First-principles data

Ag_i in amorphous HfSiO4, +1 charge state, average over supercells by PBEsol on r²SCAN geometries (remark: not checked against measurements; a learned potential made the glass) → Em (10 Å, from lowest-energy site) 1.03 eV
an extra K atom in amorphous Y2Si2O7, charge +1, mean over cells by PBEsol on r²SCAN geometries (remark: not checked against measurements; a learned potential made the glass; a lower path may be missing) → Em (10 Å, from lowest-energy site) 3.30 eV
an extra Ag atom in amorphous AlN, charge +1, mean over cells by HSE06 on r²SCAN geometries (remark: not checked against measurements; a learned potential made the glass; a lower path may be missing) → Em (10 Å, from lowest-energy site) 2.82 eV
additional W atom in carbon-doped oxide (SiCOH) with one methyl per Si atom, 0 charge state, average over supercells by HSE06 on r²SCAN geometries (remark: not checked against measurements; the glass is a bond-switching model; a saddle is unconfirmed; a lower path may be missing; an electronic state is unsure) → Em (10 Å, from lowest-energy site) 4.61 eV
Co_i in amorphous Nb2O5, 0 charge state, average over supercells by DD-PBE0 on r²SCAN geometries (remark: not checked against measurements; a learned potential made the glass; charge or spin leaves the guest in some cells; an electronic state is unsure) → Em (10 Å, from lowest-energy site) 0.88 eV
one extra Ti atom in porous carbon-doped silicon oxide (SiCOH) with two methyl groups for each three Si, 0 charge state, average over supercells by DD-PBE0 on r²SCAN geometries (remark: not checked against measurements; the glass is a bond-switching model; a lower path may be missing; a saddle is unconfirmed) → Em (10 Å, from lowest-energy site) 3.17 eV
Mg_i in amorphous Na2Si2O5, +2 charge state, average over supercells by DD-PBE0 on r²SCAN geometries (remark: not checked against measurements; a learned potential made the glass; a lower path may be missing) → Em (10 Å, from lowest-energy site) 2.95 eV
an extra Ge atom in amorphous Si4O5N2, charge 0, mean over cells by r²SCAN+rVV10 on r²SCAN geometries (remark: not checked against measurements; a learned potential made the glass) → Em (10 Å, from lowest-energy site) 3.51 eV